Computed values

According to LDA, Sc5Ag4Al (P4/mmm) (-0.75% biaxial strain in the (100) plane) has an average DOS within approximately ±0.2 eV of the Fermi level of 0.788 states/eV per atom, a strain-induced change in total energy of 0.570 meV/atom and a direction-averaged in-plane stress σ_ip (positive for tension) of -0.652 GPa. At the BEEF-vdW level, W4CoGaS8 (F-43m) shows an average DOS within approximately ±0.4 eV of the Fermi level of 0.536 states/eV per atom. According to HSE06, CaVO2 (C2/m) has a net magnetization of 0.00 μB per atom. According to PBEsol, Mn6CO2 (P-31m) (at 10 GPa) has a net magnetization of 1.40 μB per atom. At the PBEsol level, Sn2Zn2SeTe3 (Cm) shows an average of the 6 shortest interatomic distances from the Zn site of 2.964 Å. At the PBEsol level, Sc2Ni6B (Fm-3m) shows a lowest ω_opt(Γ) (< 0 if imaginary) of 117.9 cm^-1. According to r2SCAN, RbKMg2BiSb (Pmm2) (remark: doubtful: it includes the strain energy of another functional's geometry) has an energy relative to the Imm2 ordering of -0.258 meV/atom. At the r2SCAN level, FeB (P-6m2) (+1.5% uniaxial strain along [1-100], other dimensions held) shows an average DOS within approximately ±0.2 eV of the Fermi level of 0.418 states/eV per atom, an avg. Fermi velocity v_F of 3.833 10⁵ m/s, a strain-induced change in total energy of 2.726 meV/atom and a uniaxial stress (tension positive) of 7.110 GPa. According to SCAN0, Ba6SnO8 (Fm-3m) (-1.5% biaxial strain in the (001) plane) has a calculated lowest direct band-gap energy E_dir of 3.641 eV. According to SCAN, ordered Sc0.4In0.4Al0.2N (R3m) (at 20 GPa) has a CBM effective mass of 0.63 m_e. According to vdW-DF2, NaCdI3 (R-3) (-1% biaxial strain in the (0001) plane) has a calculated bandgap energy of 1.73 eV. According to PET-MAD-S 1.6 (machine-learned potential), Y4Ag3Zn (P4/mmm) has a mean atomic volume of 23.6 A^3/atom.